otherwise clean, siloxane-terminated (0001) surface of α-quartz SiO2 at an adsorbed HF coverage of 2.8 nm⁻², in-plane supercell area: 1.44 nm2 by r²SCAN+rVV10 (remark: a rebuilt layer, which a real surface needn't reach) => VBM of the upper half of the slab vs. vacuum -8.79 eV, LUMO energy of the top half of the slab with respect to the vacuum level -2.43 eV
hydroxylated wurtzite ZnO(0001) (5.6 bridging OH nm⁻²) after F substitution of 0.9 OH nm⁻², in-plane supercell area: 1.08 nm2 by r²SCAN+rVV10 (remark: the polar slab has an unscreened field) => VBM of the upper half of the slab vs. vacuum -4.67 eV, LUMO energy of the top half of the slab with respect to the vacuum level -3.06 eV
rearranged form of fluorinated β-Ga2O3(010), with terminal F and bridging F, after replacing 1.5 O per nm² by 2 F each, in-plane supercell area: 1.37 nm2 by HSE06//r²SCAN+rVV10 => VBM of the upper half of the slab vs. vacuum -10.23 eV, LUMO energy of the top half of the slab with respect to the vacuum level -5.56 eV
reorganized form of the bare monoclinic HfO2 (001) facet after removal of 0.9 O/nm² and addition of 2 Br in place of each, in-plane supercell area: 1.05 nm2 by HSE06//r²SCAN+rVV10 => VBM of the upper half of the slab vs. vacuum -8.29 eV, LUMO energy of the top half of the slab with respect to the vacuum level -3.05 eV
β-Si3N4(0001) (6.0 OH/nm², 6.0 NH/nm²) after Cl substitution of 2.0 OH/nm², in-plane supercell area: 1.50 nm2 by HSE06//r²SCAN+rVV10 (remark: the starting surface has a lower form) => VBM of the upper half of the slab vs. vacuum -7.24 eV, LUMO energy of the top half of the slab with respect to the vacuum level -1.14 eV
GaN(0001) with a mixed termination of 75% Ga–OH and 25% Ga–H2O, after Br replaces 2.9 × 10¹⁴ OH per cm², in-plane supercell area: 1.05 nm2 by HSE06//r²SCAN+rVV10 (remark: a rebuilt layer, which a real surface needn't reach; the polar slab has an unscreened field; the starting surface has a lower form) => VBM of the upper half of the slab vs. vacuum -7.32 eV, LUMO energy of the top half of the slab with respect to the vacuum level -3.38 eV
Si(110), with one H on each top Si atom, after replacing 4.8 H per nm² by Br, 1.25 nm² cell by r²SCAN+rVV10 (remark: this method missed its lab check on level shifts) => VBM of the upper half of the slab vs. vacuum -5.53 eV, LUMO energy of the top half of the slab with respect to the vacuum level -4.33 eV
hydroxylated α-Al2O3(0001) (15.3 nm⁻² bridging OH) with 2.9 nm⁻² adsorbed HF, in-plane supercell area: 1.37 nm2 by HSE06//r²SCAN+rVV10 (remark: a rebuilt layer, which a real surface needn't reach) => VBM of the upper half of the slab vs. vacuum -7.35 eV, LUMO energy of the top half of the slab with respect to the vacuum level -0.88 eV
AlN(10-10), bare before modification, with each of 3.2 N per nm² replaced by 3 Br, in-plane supercell area: 0.93 nm2 by r²SCAN+rVV10 (remark: a rebuilt layer, which a real surface needn't reach) => VBM of the upper half of the slab vs. vacuum -6.52 eV, LUMO energy of the top half of the slab with respect to the vacuum level -2.80 eV
initially bare (110)-oriented rutile TiO2 after a surface uptake of 3.5 × 10¹⁴ HF/cm², in-plane supercell area: 1.15 nm2 by r²SCAN+rVV10 (remark: a rebuilt layer, which a real surface needn't reach; sensitive to the slab's thickness) => VBM of the upper half of the slab vs. vacuum -7.76 eV, LUMO energy of the top half of the slab with respect to the vacuum level -5.16 eV
bare bixbyite In2O3(111), 1.78 nm² cell by r²SCAN+rVV10 => VBM of the upper half of the slab vs. vacuum -6.50 eV, LUMO energy of the top half of the slab with respect to the vacuum level -5.09 eV
rearranged configuration of the OH-covered amorphous InGaZnO4 surface after exchange of 3.4 OH groups per nm² for F, in-plane supercell area: 1.16 nm2 by HSE06//r²SCAN+rVV10 (remark: one patch of a glass that a learned potential made) => VBM of the upper half of the slab vs. vacuum -8.37 eV, LUMO energy of the top half of the slab with respect to the vacuum level -4.87 eV